FeInAlF6 (C2); r2SCAN+U; separation of the two highest valence bands in the VBM spin channel 0.83 eV; energy distance to the opposite-spin VBM 0.73 eV
trigonal Cl₁₂Mo₂W (P3̄1m, #162); r2SCAN+U+rVV10; separation of the two highest valence bands in the VBM spin channel 0.02 eV
Rb3Re2NCl10 (I4/mmm); r2SCAN+rVV10; separation of the two highest valence bands in the VBM spin channel 0.00 eV
double perovskite DyO₆RuSr₂; r²SCAN; separation of the two highest valence bands in the VBM spin channel 0.14 eV
orthorhombic GeNiO₄Zn (Cmcm, #63); r2SCAN+U; separation of the two highest valence bands in the VBM spin channel 0.10 eV
triclinic CoO₆RhSr (P1, #1); r2SCAN+U; separation of the two highest valence bands in the VBM spin channel 0.05 eV
monoclinic Gd₂MoO₆ (C2/c, #15); r²SCAN; separation of the two highest valence bands in the VBM spin channel 0.13 eV
hexagonal ordered Cs₀.₅Rb₀.₅GdO₂ (P6̄m2, #187); r²SCAN; separation of the two highest valence bands in the VBM spin channel 0.00 eV
hexagonal CeO₄P (P6₂22, #180); r2SCAN+U; separation of the two highest valence bands in the VBM spin channel 0.00 eV; energy distance to the opposite-spin VBM 0.02 eV
orthoferrite FeO₃Tm; r2SCAN+U; separation of the two highest valence bands in the VBM spin channel 0.00 eV
monoclinic Na₄NiO₆Ru (C2, #5); r2SCAN+U; separation of the two highest valence bands in the VBM spin channel 0.01 eV
monoclinic Ni₂O₁₄P₄Si (C2/c, #15); r2SCAN+U; separation of the two highest valence bands in the VBM spin channel 0.03 eV